DFT results

When InSb3STe2Se3 (Cm, no. 8) is calculated with rVV10, the ΔEf is -0.27 eV/atom.